{"compound": "Zr4GeC2As", "space_group": "P-6m2", "method": "hybrid DFT (HSE06)", "calculated band gap E_g [eV]": 0.0}
{"compound": "ordered In0.5Al0.5Cl3", "system": "selenium-for-chlorine substitution in a sheet, substitution level 1/24", "method": "hybrid DFT (HSE06)", "unit-cell parameter a [Å]": 6.276, "thickness between the outermost atoms [Å]": 2.993, "⟨d⟩ from the doped site to its 2 NNs [Å]": 2.585, "relative change in area per atom [%]": 0.429}
{"compound": "BaHfAs2", "space_group": "P6_3/mmc", "system": "(11-20) facet, 10.0 Å thin film", "method": "hybrid DFT (HSE06)", "remark": "doubtful", "conduction band minimum below the vacuum level [eV]": 3.1}
{"compound": "TaTi2Si3", "space_group": "P2/m", "system": "(100) surface, 5.6 Å film", "method": "hybrid DFT (HSE06)", "WF [eV]": 3.5}
{"compound": "HfZr2N", "space_group": "R-3m", "method": "hybrid DFT (HSE06)", "near-Fermi-level density of states (DOS, window half-width ≈ 0.2 eV) [states/eV per atom]": 0.704, "mean carrier speed at the Fermi energy [10⁵ m/s]": 3.822}
{"compound": "Ru2NiAl3", "space_group": "P4/mmm", "system": "(101) facet, 8.4 Å thin film", "method": "r²SCAN+rVV10", "near-Fermi-level density of states (DOS, window half-width ≈ 0.2 eV) [states/eV per atom]": 0.602}
{"compound": "NiGe4", "space_group": "P4/nbm", "system": "(001) facet, 10.4 Å thin film", "method": "DFT (r2SCAN)", "remark": "doubtful", "near-Fermi-level density of states (DOS, window half-width ≈ 0.2 eV) [states/eV per atom]": 0.346}
{"compound": "Fe12ZnInGe2", "space_group": "I4/mmm", "method": "SevenNet-l3i5 (machine-learned potential)", "average volume per atom [Å3/atom]": 13}
{"compound": "Pt2Pd2Ni5", "space_group": "C2/m", "method": "DFT-PBEsol", "aggregate compressional wave velocity V_P [km/s]": 5.130, "polycrystalline transverse sound velocity [km/s]": 2.588, "Debye temperature from elastic constants [K]": 372.5}
{"compound": "LaPdGa2Si", "space_group": "Imm2", "system": "(100) facet, 12.5 Å thin film", "method": "DFT-PBEsol", "near-Fermi-level density of states (DOS, window half-width ≈ 0.2 eV) [states/eV per atom]": 0.405}
{"compound": "CoIrAl6", "space_group": "Cm", "method": "DFT (r2SCAN)", "net magnetic moment μ [μ_B/atom]": 0.2}
{"compound": "Ce4Pd8CuPtGa6", "space_group": "I-42m", "method": "PET-OMat-S (machine-learned potential)", "G_Hill [GPa]": 19.10, "isotropic Young's modulus in the Voigt–Reuss–Hill (VRH) scheme [GPa]": 53.65, "largest normal-mode wavenumber at the simulation cell's Brillouin-zone center [cm⁻¹]": 249.9, "E_mix (ref. Ce2Pd4CuGa3 and Ce2Pd4PtGa3, both P-4m2) [meV per atom]": -3.477, "ν_H": 0.404, "aggregate compressional wave velocity V_P [km/s]": 3.616}
{"compound": "B2 TiCo", "space_group": "Pm-3m", "system": "antimony-for-titanium substitution, substitution level 1/16", "method": "DFT (r2SCAN)", "near-Fermi-level density of states (DOS, window half-width ≈ 0.4 eV) [states/eV per atom]": 0.608, "spin polarization near E_F [%]": 68.47, "net spin magnetic moment per cell [μB]": 15.66, "maximum atom-resolved spin moment [μB]": 1.448}
{"compound": "CsK2CoO2", "space_group": "I4/mmm", "system": "Ba substituting for Cs, 1 in 5", "method": "r²SCAN+rVV10", "remark": "doubtful", "net spin magnetic moment per cell [μB]": 9.002}
{"compound": "Ir3Rh", "system": "(111)-cut slab, ≈9 Å thick, Rh → Co substitution at the outermost Rh sites", "method": "DFT-PBEsol", "WF [eV]": 5.5}
{"compound": "CsRhSe2", "space_group": "R3m", "system": "neutral selenium vacancy (site 1 of 2), relative to the pure elements, supercell of 28 atoms", "method": "WC", "remark": "doubtful: it includes the strain energy of another functional's geometry", "E_form [eV]": 3.1}
{"compound": "Hf3Sn2S5Se5", "space_group": "P3m1", "system": "indium-for-tin substitution (site 2 of 2), substitution level 1/6", "method": "r²SCAN0", "calculated HOMO-LUMO gap [eV]": 0.000}
{"compound": "Fe6CoPt", "space_group": "Pmmm", "system": "Ru substituting for Co, 1 in 4", "method": "DFT (r2SCAN)", "unit-cell parameter a [Å]": 2.896, "b-axis lattice constant [Å]": 4.150, "c-axis lattice parameter [Å]": 8.254, "⟨d⟩ from the doped site to its 8 NNs [Å]": 2.521, "atomic volume change ΔΩ/Ω_0 [%]": 1.034}
{"compound": "Ti6C3N2", "space_group": "C2/m", "system": "boron-for-carbon substitution (site 1 of 2), substitution level 1/9", "method": "DFT (r2SCAN)", "unit-cell parameter a [Å]": 5.285, "b-axis lattice constant [Å]": 9.139, "c-axis lattice parameter [Å]": 5.250, "⟨d⟩ from the doped site to its 6 NNs [Å]": 2.163, "atomic volume change ΔΩ/Ω_0 [%]": 0.734}
{"compound": "La2Co3Ir", "space_group": "R-3m", "method": "rMS-RPBEl", "remark": "doubtful: it includes the strain energy of another functional's geometry", "E_mix (ref. LaIr2 and LaCo2, both Fd-3m) [meV per atom]": 19.42}
{"compound": "A15 Nb3Ir", "method": "hybrid DFT (HSE06)", "near-Fermi-level density of states (DOS, window half-width ≈ 0.4 eV) [states/eV per atom]": 0.501}
{"compound": "Y4Ni3Bi8", "space_group": "P-4m2", "system": "neutral bismuth-on-nickel antisite (site 3 of 3), relative to the pure elements, supercell of 30 atoms", "method": "DFT-PBEsol", "remark": "doubtful", "E_form [eV]": 2.2}
{"compound": "AgCu3", "space_group": "P4/mmm", "system": "(110) facet, 11.4 Å thin film", "method": "MACE-MPA-0 (machine-learned potential)", "E_surf [J/m²]": 1.1}
{"compound": "ordered Sr1.5Ca0.5Zn", "space_group": "P4/mmm", "system": "(110) facet, 5.5 Å thin film", "method": "optB88-vdW", "remark": "doubtful", "near-Fermi-level density of states (DOS, window half-width ≈ 0.2 eV) [states/eV per atom]": 0.791}